DFT results

rMS-RPBEl predicts that Sn2Mg2Pb2Te3Se3 (Pc) (2:2 superlattice) (remark: doubtful: it includes the strain energy of another functional's geometry) has a formation energy per atom of -0.54 eV per atom. r²SCAN gives Ni2ZrHfSi2Ge2 (Pm) (2:2 superlattice) a formation energy per atom of -0.60 eV per atom. r²SCAN predicts that ReTe2 (P63/mmc) (remark: doubtful: it includes the strain energy of another functional's geometry) has a formation energy per atom of 0.13 eV per atom. RPA@r2SCAN gives 3R-AlCuO2 a formation energy per atom of -2.37 eV per atom. HSE06 predicts that the Y-Ga-Sn compound Y2GaSn2 (Immm) (remark: doubtful: it includes the strain energy of another functional's geometry) has a formation energy per atom of -0.69 eV per atom. BEEF-vdW gives potassium sodium niobium oxide (KNaNb2O6) (Pmma) (2:2 superlattice) (remark: doubtful: it includes the strain energy of another functional's geometry) a formation energy per atom of -2.55 eV per atom. HSE06 gives the Ag-La-Pt-Al compound AgLaPt2Al2 (P-3m1) a formation energy per atom of -1.00 eV per atom. r²SCAN gives the Cr-Rh compound Cr2Rh (Fd-3m) a formation energy per atom of 0.15 eV per atom.